* Y4ZnGa3 [Imm2]: r²SCAN average Bader volume of Y 18.2 Å³, average Bader volume of Zn 28.5 Å³, average Bader volume of Ga 29.8 Å³
* Y5ZrBi6 [C2/m]: r²SCAN+rVV10 average Bader volume of Y 17.3 Å³, average Bader volume of Zr 17.7 Å³, average Bader volume of Bi 42.9 Å³
* DyPdZn [P-62m]: r²SCAN average Bader volume of Dy 16.8 Å³, average Bader volume of Pd 23.6 Å³, average Bader volume of Zn 17.4 Å³
* Ta3Fe [P2_1/m]: r²SCAN average Bader volume of Ta 16.9 Å³, average Bader volume of Fe 15.0 Å³
* BaSrMo2O6 [I4/mmm]: r²SCAN+U average Bader volume of Ba 20.7 Å³, average Bader volume of Sr 16.6 Å³, average Bader volume of Mo 10.2 Å³, average Bader volume of O 12.5 Å³
* Sc3PdZn8 [R3m]: r²SCAN average Bader volume of Sc 11.9 Å³, average Bader volume of Pd 21.3 Å³, average Bader volume of Zn 16.5 Å³
* LiCuNp2O2Te2 [P-4m2]: r²SCAN average Bader volume of Li 3.4 Å³, average Bader volume of Cu 16.8 Å³, average Bader volume of Np 20.3 Å³, average Bader volume of O 12.5 Å³, average Bader volume of Te 36.5 Å³
* La5InSn2 [I4/mcm]: r²SCAN average Bader volume of La 28.1 Å³, average Bader volume of In 37.1 Å³, average Bader volume of Sn 43.5 Å³